O$_{6}$SbYZn$_{2}$ (space group R3, rhombohedral) by optB88-vdW → calculated bandgap 2.01 eV
K2ScInO4 (space group P-6m2), +2% biaxial strain in the (0001) plane, other dimensions held by DFT-HSE06 → calculated bandgap 3.72 eV
Ga$_{2}$MgO$_{6}$Sn (space group P$\bar{3}$m1, trigonal) by HSE06+D3 → calculated bandgap 2.13 eV
Pb3CdSnTe5 (space group R3m), R3m order with 21% unlike pairs by DFT-HSE06 → calculated bandgap 0.72 eV
O$_{6}$Pd$_{2}$SeTe (space group Cm, monoclinic), uniaxial ε_[010] = +2%, ε$_{⊥}$ = 0 by DFT-HSE06 → calculated bandgap 2.58 eV
Ag2PdAu9 (space group C2/m) by HISS → calculated bandgap 0.00 eV
ClEuF (space group P4/nmm, tetragonal) by r2SCANh → calculated bandgap 1.82 eV
TlInB2O6 (space group R-3), -3% biaxial strain in the (11-20) plane, other dimensions held by MS2 → calculated bandgap 2.26 eV
Ge$_{7}$Si$_{2}$Sn$_{7}$ (space group P3m1, trigonal), ε$_{biax}$ = -1% in the (10$\bar{1}$0) plane by MS2 → calculated bandgap 0.00 eV
Ga$_{2}$In$_{2}$PSb$_{3}$ (space group P3m1, trigonal), ε$_{biax}$ = -1.6% in the (0001) plane by optPBE-vdW → calculated bandgap 0.00 eV
C4H10N4S2 (space group P-1), at 4 GPa by RS-DDH → calculated bandgap 5.45 eV
BaNaSe$_{3}$Y (space group Cmcm, orthorhombic) by evGW0@r2SCAN → calculated bandgap 2.91 eV